First-principles data

1. thermal ALD of Rh on Rh(111) from RhH(CO)4, then (CH3)2NNH2, doses: 10 Pa for 2 s then 100 Pa for 10 s, with 5 s purges: a mean-field microkinetic model on r²SCAN+rVV10//rev-vdW-DF2 (worse than guessing on published processes) (remark: this model missed its lab check; the model has no sink for the precursor's carbon, so any that stays limits growth; the slab's lower magnetic state isn't used; unlimited, CVD-like growth from an endless supply of gas, with solid C favoured) net Rh gain per ALD cycle at a substrate temperature of 100 °C 1.4 atoms/nm², net Rh gain per ALD cycle at a substrate temperature of 200 °C 600 atoms/nm², net Rh gain per ALD cycle at a substrate temperature of 300 °C 72000 atoms/nm², net Rh gain per ALD cycle at a substrate temperature of 400 °C 140000 atoms/nm²
2. AB-type thermal ALD process (A = Rh(C2H4)2Cp, B = SiH3N(CH3)2) for RhSi on Si-terminated RhSi(011) in the MnP structure (lattice constants b < a < c), doses: 10 Pa for 2 s then 100 Pa for 10 s, with 5 s purges: a mean-field microkinetic model on rev-vdW-DF2 (worse than guessing on published processes) (remark: this model missed its lab check; the model has no sink for the precursor's carbon, so any that stays limits growth; no growth of RhSi, with solid SiC favoured; that may be false, as this functional puts deposition too far uphill) net Rh gain per ALD cycle at a substrate temperature of 100 °C 0.00 atoms/nm², net Si gain per ALD cycle at a substrate temperature of 100 °C 0.00 atoms/nm²